Calculated properties

According to r2SCAN, the HfCu2Se2Te(110) surface (C2/m) (11.5 Å thick) has an electron affinity χ of 4.4 eV.
At the BEEF-vdW level, the CoCr2B2(101) surface (P4/mbm) (9.1 Å thick) (remark: doubtful) shows an E_vac − EF of 4.4 eV.
At the HISS level, the (100) surface of Y2Co2Zn (Immm) (8.1 Å film) shows a mean density of states in a window of roughly ±0.2 eV centred on EF of 0.362 states/eV per atom.
According to LAK, the Sn_i⁰ defect in SnTl2MgTe4 (I-42m) (pure-element reservoirs, 32-atom supercell) (remark: doubtful: it includes the strain energy of another functional's geometry) has a formation enthalpy of 3.1 eV.
At the r2SCAN level, the (110) surface of V4Ru3Co (P4/mmm) (8.4 Å film) (remark: doubtful) shows an avg. NN distance rNN of 2.478 angstrom, a z_max − z_min of the slab's atomic positions of 6.538 angstrom and a minimum atomic pair distance r_min of 2.390 angstrom.
At the revTPSS level, the H_i⁰ defect in Pd2YbSi2 (I4/mmm) (pure-element reservoirs, 25-atom supercell) (remark: doubtful: it includes the strain energy of another functional's geometry) shows a formation enthalpy of 0.4 eV.
According to PBEsol, Pd2Ca2TeSeO12 (C2) has a bulk modulus K of 112 GPa.
At the HSE06 level, the Ta_Hg defect in mercuric oxide (P3_221) (16.7% Ta substitution) shows a computed highest occupied to lowest unoccupied eigenvalue gap of 0.000 eV.
According to HSE06, the Zr_Ti defect (site 3 of 3) in Ti3PbO7 (P2_1/m) (1-in-12 replacement) has a computed maximum gap around the Fermi energy of 3.328 eV and a computed highest occupied to lowest unoccupied eigenvalue gap of 3.328 eV.
At the HSE06 level, the InSc2N3(010) surface (C2/c) (14.4 Å thick) shows an electron affinity χ of 3.2 eV.
According to r2SCAN, ZnFeSc2B (C2/m) has a unit cell dimension a of 6.619 angstrom, a length of lattice vector b of 6.615 angstrom, a c of 3.743 angstrom, a calculated density of 4.497 g/cm³, an avg. NN distance rNN of 2.284 angstrom and an average bond length from B to its 2 closest atoms of 1.872 angstrom.
According to PBEsol, the nickel disulfide(100) surface (Pnnm) (9.0 Å thick) has a surface formation energy of 0.7 J/m^2.
At the PBEsol level, the V_Ti⁰ defect (next to 4 O) in Ti8CO4 (P-4m2) (pure-element reservoirs, 26-atom supercell) shows a formation enthalpy of 1.5 eV.
According to r²SCAN+SOC, the Ge_In defect (site 2 of 3) in In3B3P5As (P3m1) (1-in-9 replacement) has an energy of substitution of 0.5 eV.
According to MACE-MPA-0 (machine-learned potential), Y substituting for La (next to 1 Sn and 5 Te) in La5SnTe4 (I4/m) (1 in 15) has an energy of substitution of 0.5 eV.
At the HISS level, the Mn_V defect in a sheet of VTe4 (1-in-4 replacement) (remark: doubtful: this k-mesh is coarse for a metal) shows an E_vac − EF of 5.5 eV.